Computed values

We ran r2SCAN with HSE06 band edges on a sulfur monovacancy in ordered Mg$_{0.5}$Zn$_{0.5}$S (P$\bar{4}$m2) (Δμ at the growth limit of lowest defect ΔH$_{f}$) (remark: further charges may be stable) and found that its energy of formation for net charge +2 with the electron chemical potential at the VBM is -1.61 eV, its energy of formation for net charge +1 with the electron chemical potential at the VBM is 0.46 eV, its energy of formation for net charge 0 with the electron chemical potential at the VBM is 2.43 eV, its energy of formation for net charge -1 with the electron chemical potential at the VBM is 5.88 eV and its energy of formation for net charge -2 with the electron chemical potential at the VBM is 9.73 eV.
When an oxygen monovacancy in Al$_{4}$Sc$_{2}$Ba$_{6}$O$_{15}$ (P2/c) (4g site at (0.32, 0.18, 0.69)) is calculated with r2SCAN with HSE06 band edges (remark: further charges may be stable), the ZPL energy for hole capture by the 0 charge state is 3.43 eV, the E$_{rel}$ (h⁺ capture at q = 0) is 0.98 eV, the ⟨ħω⟩ (h⁺ capture, initial q = 0) is 63 meV, the lower bound on the HR factor for hole capture at charge 0 is 15.6, the crossing-point barrier for nonradiative multiphonon hole capture by the center in charge state 0 is 1.52 eV and the vertical emission energy for radiative hole capture by the 0 state is 2.44 eV.
We ran r2SCAN with HSE06 band edges on Nb on Lu's site in LuNbO4 (P2/c) and found that its emission FWHM at 300 K for hole capture in charge state +1 is 0.58 eV.
When F on O's site in SrCa3Hf4O12 (Pm) (site 1b at 0.09 0.5 0.49, in the growth that favours it most) is calculated with r2SCAN with HSE06 band edges, the formation energy for E$_{F}$ in the middle of the band gap is -1.09 eV.
We ran HSE06 hybrid DFT on P on Si's site in Zn2SiO4-III (Pnma) and found that its donor level (+/0) above E$_{v}$ is 4.58 eV and its donor level (+/0) below E$_{c}$ is 0.12 eV.
We ran r2SCAN with HSE06 band edges on a magnesium monovacancy in MgCu$_{2}$SiS$_{4}$ (I$\bar{4}$2m) (Δμ at the growth limit of lowest defect ΔH$_{f}$) and found that its energy of formation for net charge +2 with the electron chemical potential at the VBM is 3.38 eV, its energy of formation for net charge 0 with the electron chemical potential at the VBM is 2.75 eV, its energy of formation for net charge -1 with the electron chemical potential at the VBM is 2.84 eV and its energy of formation for net charge -2 with the electron chemical potential at the VBM is 3.44 eV.
When a carbon dopant on an oxygen site in ZnAgPO$_{4}$ (P2$_{1}$) (at (0.33, 0.47, 0.16), Wyckoff 2a) is calculated with r2SCAN with HSE06 band edges, the double donor level (2+/+) above E$_{v}$ is 0.29 eV, the double donor level (2+/+) below E$_{c}$ is 3.60 eV, the donor level (+/0) above E$_{v}$ is 1.24 eV, the donor level (+/0) below E$_{c}$ is 2.65 eV, the acceptor level (0/-) above E$_{v}$ is 2.59 eV and the acceptor level (0/-) below E$_{c}$ is 1.31 eV.
When IrSrGe (P4/nmm) is calculated with r2SCAN+rVV10, the layer thickness z$_{max}$ − z$_{min}$ from atomic coordinates is 5.10 Å, the relaxation strain of the exfoliated layer is -0.3 %, the interlayer d-spacing of the bulk is 8.27 Å and the shortest distance between atoms in adjacent layers is 4.30 Å.
When the (10$\bar{1}$0) surface plane of Ga$_{2}$Ir$_{3}$Y (P6/mmm) (half a layer of Ir termination above Ga) is calculated with r2SCAN meta-GGA, the work function is 4.64 eV.
When a zirconium dopant on an yttrium site in spinel MgY$_{2}$S$_{4}$ is calculated with r2SCAN with HSE06 band edges (remark: further charges may be stable), the ZPL energy for hole capture by the 0 charge state is 2.21 eV, the E$_{rel}$ (h⁺ capture at q = 0) is 0.36 eV, the ⟨ħω⟩ (h⁺ capture, initial q = 0) is 38 meV, the lower bound on the HR factor for hole capture at charge 0 is 9.6, the crossing-point barrier for nonradiative multiphonon hole capture by the center in charge state 0 is 2.36 eV and the vertical emission energy for radiative hole capture by the 0 state is 1.85 eV.
We ran r2SCAN with HSE06 band edges on a nitrogen dopant on an oxygen site in InSiO$_{3}$ (P$\bar{3}$1m) and found that its number of unpaired electrons per defect of charge 0 is 1 and its number of unpaired electrons per defect of charge -1 is 0.00.
We ran r2SCAN with HSE06 band edges on the carbon self-interstitial in Al$_{4}$CO$_{4}$ (Cmc2$_{1}$) and found that its double acceptor level (-/2-) above E$_{v}$ is 4.88 eV and its double acceptor level (-/2-) below E$_{c}$ is 0.30 eV.
We ran r2SCAN+U on the (010) surface plane of V$_{2}$Ni$_{2}$O$_{7}$ (P2$_{1}$/c) (O (out of Ni$_{2}$O$_{5}$) termination above V, O, Ni$_{2}$O$_{4}$ (out of Ni$_{2}$O$_{5}$) and O) and found that its surface relaxation Δz of the outer O atoms (relative to the slab center, outward positive) is 0.33 Å.
We ran r2SCAN with HSE06 band edges on Al on Si's site in Mg2SiO4 (Cmc21) (remark: further charges may be stable) and found that its spectral width of the emission at T = 300 K (e⁻ capture, initial q = 0) is 0.81 eV.
When a neutral boron monovacancy in mullite-type Al$_{5}$O$_{9}$B (in the boron-rich limit) is calculated with r2SCAN meta-GGA, the ΔE$_{f}$ is 10.88 eV.
When O vacancy in HfV2O7 (Pa-3) (site 24d at 0.06 0.7 0.41) is calculated with DD-RSH-CAM (remark: further charges may be stable), the double donor level (2+/+) above E$_{v}$ is 3.13 eV, the double donor level (2+/+) below E$_{c}$ is 2.95 eV, the donor level (+/0) above E$_{v}$ is 5.56 eV and the donor level (+/0) below E$_{c}$ is 0.52 eV.